First-principles data

| crystal | space group | case | functional | remark | result |
|---|---|---|---|---|---|
| the aqueous cleavage of the Ge-Ge bond of Ge(GeH3)(OH)F-GeH3 (a cluster model of germanium) by water | - | 3 further explicit waters, in pure water, associative path | r²SCAN-D4/SMD//B3LYP-D4 | this method missed its lab check; ωB97M-V's barriers for Ge and SiGe are far above those from measured etch rates | maximum Gibbs energy rise from the reactants or any minimum to a later transition state at 25 °C 127.0 kJ/mol; log10(k_Eyring/s⁻¹) per bond at 25 °C in pure water -9.4 |
| amorphous gallium zinc oxide with an atomic Ga:Zn ratio of 5:1 | - | Ga atom (bonded to 5 O; 3.92 Å from the defect) at interstitial H (charge -1; as H on metal; nearest metals Ga at 1.5 Å, Ga at 2.5 Å, Ga at 2.8 Å, Ga at 2.9 Å and Ga at 2.9 Å) | LAK on r²SCAN geometries | such values missed their lab check; a learned potential made the glass; usually not the lowest form at this charge; includes a lasting rearrangement of the glass | ⁷¹Ga quadrupole coupling C_Q (eQV_zz/h) -12.8 MHz |
| Cl diffusion along the coincidence interface of Rh(111) with TiN(001) | - | 16:11 coincidence cell, rotation angle 4.3°, TiN strained by 2.4% and -0.8% | r2SCAN | this method missed its lab check; an idealized interface | diffusion barrier of the Cl_RhV_Rh pair along [1̄01] 1.99 eV; diffusion barrier of the Cl_RhV_Rh pair along [12̄1] 1.99 eV |
| zircon (ZrSiO₄) | - | oxygen divacancy, charge -3, spin 1/2, about C1 symmetry, nucleus: O with 1 Si at 1.71 Å and 2 Zr at 2.12 to 2.20 Å, 3.9 Å from the atom with the most spin | HSE06 | - | ¹⁷O principal hyperfine coupling constant (smallest in magnitude) 4.19 MHz; oxygen-17 hyperfine interaction tensor eigenvalue with the middle absolute value 7.47 MHz; oxygen-17 hyperfine interaction tensor eigenvalue farthest from zero 8.49 MHz; core-polarisation term of the isotropic ¹⁷O HFCC -0.63 MHz |
| Ge(100)-(2×1), with one H on each dimer atom | - | etch step (*Ge)2(*GeH)Ge(OH) + H2O(g) → (*Ge)(*GeH)Ge(OH)2 + *GeH (H2O breaking the Ge-Ge back bond), 1.28 nm² cell | RPBE//r²SCAN+rVV10 | r2SCAN+rVV10 missed its lab check on barriers | E(TS) − E(adsorbed reactants) 1.71 eV; E(TS) − E(separated reactants) 1.63 eV; energy barrier for the reverse reaction 0.74 eV |
| low quartz (silica) | - | pair made of a substitutional Sn impurity at the Si site and a substitutional S impurity at the O site, charge -1, spin 1/2, about C1 symmetry, nucleus: O with 2 Si at 1.61 Å, 3.33 Å from the atom with the most spin | HSE06 | - | spin-up minus spin-down p occupation in the atom's PAW sphere 0.007 electrons |
| platinum | Fm3̄m, #225 | Ar interstitial defect, most stable site: Ar substituting for Pt with the Pt atom pushed out, Ar with 13 Pt neighbours, Pt atoms relaxed off their lattice sites | r2SCAN | run without spin, though r2SCAN would give the crystal moments | minimum Ar-Pt distance 2.87 Å; distance from Ar to the nearest ideal Pt lattice site (vacant) 0.16 Å |
| amorphous In-Ga-Zn-O (In:Ga:Zn = 2:1:3) | - | Zn atom (bonded to 4 O; 3.16 Å from the defect) at an O vacancy with one H 2.2 Å away (charge -1; as H on metal; the missing O was bonded to 1 Ga and 2 Zn; the metals nearest to the vacant site are In at 1.6 Å, In at 1.8 Å, Ga at 2.5 Å, Zn at 2.6 Å and Zn at 3.2 Å) | LAK on r²SCAN geometries | such values missed their lab check; a learned potential made the glass; the structure isn't a minimum in HSE06; metals trap two of the electrons, and in HSE06 such forms are almost never as stable as charge +1; includes a lasting rearrangement of the glass | ⁶⁷Zn NQCC (C_Q) 20.7 MHz |